Calculated properties

| Compound | System | Method | Remark | Length of the hop over the barrier [Å] | Largest net move of an atom of the glass in the hop over the barrier [Å] | Barrier of that single hop from its shallower side (at coarser settings) [eV] | Barrier of that single hop from its deeper side (at coarser settings) [eV] |
|---|---|---|---|---|---|---|---|
| normal-density amorphous SiO2 generated by bond switching | one He atom, at one cell's bottleneck, in a ring of 11 Si and 11 O atoms, centred 2.53 Å from the nearest atom of the undisturbed glass, closest contact He to O 2.57 Å | r2SCAN+rVV10 | the glass is a bond-switching model | 2.4 | 0.0 | 0.02 | 0.05 |